At the r2SCAN with HSE06 band edges level, F vacancy in BaZr2F10 in C2/c (site 8f at 0.15 0.21 0.07) shows a no-phonon line energy for hole trapping by the defect in charge state 0 of 7.29 eV, a relaxation energy for hole capture in charge state 0 of 2.52 eV, an average phonon energy ⟨ħω⟩ for hole trapping at a defect of charge 0 of 41 meV, a ΔE_b (classical, nonradiative hole capture, q = 0) of 2.26 eV, a photoluminescence peak energy for radiative recombination of a valence-band hole with the defect in charge state 0 of 4.77 eV and a 300 K emission peak width (FWHM) for capture of a VBM hole by the 0 charge state of 0.93 eV.
At the r2SCAN with HSE06 band edges level, N on S's site in Cu2HgSiS4 in Pmn21 (site 2a at 0 0.36 0.09) (remark: further charges may be stable) shows a ZPL position for electron capture by a center of charge 0 of 1.12 eV, an E_rel (e⁻ capture at q = 0) of 0.21 eV, an average vibrational quantum for electron capture by a centre of charge 0 of 37 meV, a classical NMP barrier (e⁻ capture, initial charge state 0) of 0.98 eV, an emission peak energy for radiative electron capture in charge state 0 of 0.91 eV and a spectral width of the emission at room temperature (e⁻ capture, initial q = 0) of 0.27 eV.